formula	symmetry	case	functional	remark	result
rock-salt MgO	-	Al diffusing interstitially, path: the lowest for long-range travel, charge +3	DFT-PBEsol	not checked against measurements	lowest principal value of the saddle's elastic dipole less the ground state's orientation average (positive if it expands the crystal) -1.7 eV; middle principal value of the saddle's elastic dipole less the ground state's orientation average (positive if it expands the crystal) 1.0 eV; highest principal value of the saddle's elastic dipole less the ground state's orientation average (positive if it expands the crystal) 1.0 eV
lone copper atom on a free-standing one-layer 1H-MoTe2 membrane with one vacant Te column (two Te atoms missing)	-	adatom at its binding site	r²SCAN+rVV10	-	Bader charge of Cu 0.02 e; Hirshfeld moment of Cu 0.05 μB; net spin moment 1 μB; shortest Cu-Mo distance 2.58 Å
clean amorphous InGaZnO4 with adsorbed AsH3	-	molecular adsorbate, areal density 0.86 nm⁻²	r²SCAN+rVV10	not checked against measurements; one small patch, and a learned potential made the glass	adsorption energy (negative if bound) -1.00 eV
bare Mo(100) following fluorine adsorption, 15.2 × 10¹⁴ cm⁻² F added	-	reaction HF(g) → F(surface) + 1/2 H2(g), 0.79 nm^2 surface supercell	r²SCAN+rVV10	this method missed its lab check; r2SCAN+rVV10's magnetism here may be an artefact	mean reaction energy (from zero up to this coverage) -1.43 eV
slab model of the tetragonal HfO2 (112) surface (P42/nmc, free-standing, 8 cation layers)	-	Miller indices based on a 3.6 × 3.6 × 5.2 Å unit cell, replacement of 3 O with 2 N, 1 such per 36 Å² cell on each surface	r²SCAN on r²SCAN+rVV10 geometries	not checked against measurements	energy of the crystal that it was cut from relative to the bulk monoclinic (P21/c) phase 147.5 meV per cation
β-Si3N4 (0001) facet functionalized with NH2 at 6.0/nm² and NH at 6.0/nm²	-	Cl atom (in Cl2H2NSi; bonded to Si; one of 2 alike) of the adsorbed product of the step N-SiCl3* + NH3 → N-SiCl2(NH2)* + HCl (earlier: SiCl4 binds at N-H and loses Cl as HCl), surface concentration Γ = 0.67 nm⁻²	PBEsol ΔSCF on r²SCAN+rVV10 geometries	not checked against measurements; the product may have lower forms	core-level Cl 2p3/2 binding-energy shift (relative to Cl bonded to Si in gaseous SiCl4) -2.88 eV
methylated amorphous SiO2 as a model for SiOCH, with 2.8 Si–CH3 nm⁻² and 1.4 OH nm⁻²	-	inhibitor layer of (dimethylamino)dimethyl(octyl)silane (bound by SiMe2(nOct)(NMe2) + H* → SiC10H23* + C2H7N), simulation cell cross-section 1.45 nm²	HSE06-D3(BJ)//r²SCAN+rVV10	r2SCAN+rVV10 missed its lab check on layers' densities and losses; one more molecule would fit; one patch of a glass that a learned potential made; the slab may have a lower form	reaction energy per added molecule (from 0 to 0.7 per nm²) -1.46 eV; reaction energy per added molecule (from 0.7 to 1.4 per nm²) -0.25 eV
Si2N2O	Cmc21	F on O's site next to a vacancy of Si, charge -1, spin 1, about C1 symmetry, nucleus: Si with 1 O at 1.62 Å and 3 N at 1.68 to 1.74 Å, 1.68 Å from the atom with the most spin	PBEsol on HSE06 geometries	-	net spin on the atom (in its Voronoi cell) 0.007 electrons
atomic Br adsorbed on Si-terminated C54-TiSi2(111)	-	-	RPBE//rev-vdW-DF2	the same calculation in rev-vdW-DF2 missed its lab check	adsorption energy (negative if bound) -2.41 eV; formation energy (against HBr(g) and H2(g)) -0.82 eV
ordered Hf0.5Zr0.5O2	P-1	Si atom occupying a Zr lattice site, alloy with an ordered atomic arrangement	DD-RSH-CAM	-	distance from the Si atom to its nearest neighbour, O (charge +4) 1.67 Å; displacement of the Si atom from the lattice site (charge +4) 0.58 Å; distance from the Si atom to its nearest neighbour, O (charge +2) 1.64 Å; displacement of the Si atom from the lattice site (charge +2) 0.65 Å; distance from the Si atom to its nearest neighbour, O (charge 0) 1.63 Å; displacement of the Si atom from the lattice site (charge 0) 0.54 Å
LuSi	Cmcm	C on Si's site	RPBE	not checked against measurements	formation energy relative to that of C's most stable site (extreme Lu-rich limit, where a native defect costs no energy) 0.00 eV; formation energy relative to that of C's most stable site (extreme Si-rich limit, where a native defect costs no energy) 2.31 eV; formation energy relative to that of C's most stable site (chemical potentials midway between their two extremes) 0.76 eV
indium gallium oxide (amorphous, 1 In per 1 Ga)	-	O atom (neighbours In at 2.19 Å (which has 4 O), In at 2.20 Å (5 O), In at 2.21 Å (6 O), In at 2.24 Å (5 O); 2.76 Å from the defect) at an O vacancy (charge 0; the missing O was bonded to 2 In and 1 Ga; nearest metals Ga at 1.7 Å, In at 1.9 Å, In at 2.0 Å, Ga at 3.7 Å and In at 3.7 Å)	r²SCAN with half a core hole	such values missed their lab check; a learned potential made the glass; the structure isn't a minimum in HSE06	shift of the onset of the O K-edge absorption (relative to the same atom without the defect) -0.59 eV; shift of the centroid of the O K-edge absorption (relative to the same atom without the defect) -0.25 eV
the aqueous oxidation of the Ge-Te bond of GeH2(OH)-TeGeH3 (a cluster model of GeTe) by Br2	-	3 further explicit waters, etchant at 1 mol/L, multistep oxidation	LC-ωPBE-D3(BJ)/SMD//B3LYP-D4	this method missed its lab check; the vibrations don't confirm a saddle	Gibbs energy of the second transition state relative to the separated reactants (Ge-O forms, Ge-Te breaks and Br-Br breaks, 25 °C) -39.8 kJ/mol
the reaction AlH2(hfac)* → AlH(hfac)* + H* on Ru(0001)	-	hfac: hexafluoroacetylacetonate	rev-vdW-DF2	this method puts whole depositions too far uphill	reaction energy (each species adsorbed separately) -0.24 eV
a 5-atom Sb cluster on Ti(0001)	-	lowest flat-lying form	DFT-PBEsol	the program warned about an electronic state; the slab's magnetism may be an artefact	shortest Sb-Sb distance within the cluster 3.02 Å; shortest distance to a surface Ti atom 2.65 Å; net Hirshfeld spin moment on the cluster 0.0 μB; adhesion energy against the free cluster frozen in this shape (positive if bound) 17.53 eV
stepped Ir(211) slab with one Si-for-Ir substitution in its topmost atomic plane	-	-	r²SCAN+rVV10 on rescaled rev-vdW-DF2 geometries	the same calculation in rev-vdW-DF2 missed its lab check on pure metals	substitution energy (Si taken from solid Si, Ir returned to solid Ir) -2.05 eV; segregation energy (from the like site 4.6 Å deep, negative if this site is favored) -1.76 eV
isolated system of one neutral nitrogen atom and one neutral antimony atom	-	lowest-energy electronic solution found, vs. two non-interacting atoms	scalar-relativistic ωB97M-V	not checked against measurements	interaction energy (0.45 Å apart) 1015.7 eV; interaction energy (0.5 Å apart) 753.9 eV; interaction energy (0.6 Å apart) 425.8 eV; interaction energy (0.7 Å apart) 251.3 eV; interaction energy (0.8 Å apart) 155.0 eV; interaction energy (0.9 Å apart) 98.84 eV
H interstitial in amorphous Ga-Zn-O (Ga:Zn = 1:2)	-	N = 156 atoms, sample 5	HISS	a learned potential made the glass; not checked against measurements	transition level below conduction band (+1/-1, between each charge's most stable site, counting only the hydride at -1) 0.21 eV; transition level below conduction band (+1/-1, between each charge's most stable site) 0.27 eV
fragmentation CH3NH(a) → CH3(a) + NH(a) on (210)-oriented TiSi with silicon termination (axis convention b < c < a)	-	-	harmonic transition-state theory on RPBE//rev-vdW-DF2	-	log10 of the forward rate constant in s⁻¹ (200 °C) -2.3; log10 of the forward rate constant in s⁻¹ (300 °C) 0.4; log10 of the forward rate constant in s⁻¹ (400 °C) 2.4; log10 of the backward rate constant in s⁻¹ (300 °C, per site at unit coverages) -3.5
gas-phase ion-pair formation e⁻ + AlMe2(SH) → AlMe(SH)⁺ + CH3⁻ + e⁻	-	-	B2GP-PLYP-D3(BJ)//ωB97X-D3(BJ)	not checked against measurements	thermochemical threshold energy at 0 K 10.13 eV
Ni-terminated NiAl(100) surface, CsCl structure type, atomically flat and clean	-	primitive surface unit cell	PBEsol + Boltzmann transport	the same calculation in r2SCAN missed its lab check on pure metals	diffuseness 1 - p of electron scattering (share of drift momentum lost, 0 if specular) 0.078; added resistivity times thickness per surface of a thick film 0.89 μΩ cm nm; diffuseness 1 - p of electron scattering (share of drift momentum lost, 0 if specular) (before relaxation) 0.116; added resistivity times thickness per surface of a thick film (if it were fully diffuse) 11.46 μΩ cm nm
the gas-phase dissociative electron attachment e⁻ + ZnEt(OMe) → Zn(OMe)⁻ + C2H5	-	-	ωB97M-V//ωB97X-D3(BJ)	not checked against measurements	thermochemical threshold energy at 0 K 1.27 eV
amorphous Ta2O5 with 4.7 OH per nm²	-	MoO2Cl2 adsorbed on a full inhibitor layer of ethanol (bound by EtOH + OH* → C2H5O* + H2O; 4.7 per nm²), less one molecule per cell,, 1.27 nm² cell	optB88-vdW//r²SCAN+rVV10	not checked against measurements; one patch of a glass that a learned potential made; the slab has a lower form	molecular adsorption energy (negative if bound) -1.16 eV
cleavage of the Si-N bond in Si(NH2)(OH)2-NH2 (a Si3N4 model cluster) by aqueous F⁻	-	1 M etchant, 3 more waters treated explicitly, associative channel	r²SCAN-D4/SMD//B3LYP-D4	this method missed its lab check	Gibbs energy of the fourth transition state relative to the separated reactants (Si-N breaks, 25 °C) 19.6 kJ/mol; Gibbs energy of the product complex relative to the separated reactants (25 °C) -27.1 kJ/mol